DFT results

crystal, space group, system, method, remark, ω_max(Γ) [cm⁻¹]
LaBiFeAlO6, R3, -, MACE-MPA-0 (machine-learned potential), not the ground state; without LO-TO splitting, 589
Al3RhIr2, "Cmmm, #65", -1% isotropic strain within the (001) plane, DFT (PBEsol), without LO-TO splitting, 368
TaLaMg2O6, "C2/m, #12", -, DFT (r2SCAN), without LO-TO splitting, 810
CaLiZrIn, F-43m, -, hybrid DFT (HSE06), without LO-TO splitting, 303
SnZr4C2Sb, "P-6m2, #187", -, DFT (PBEsol), without LO-TO splitting, 562
La2Mn2O3S2, I4/mmm, -, hybrid DFT (HSE06), without LO-TO splitting, 502
InIrS, "Pmn21, #31", -, DFT (r2SCAN), without LO-TO splitting, 401
MgKSb, "P4/nmm, #129", -, PET-OMAD-S (machine-learned potential), without LO-TO splitting, 259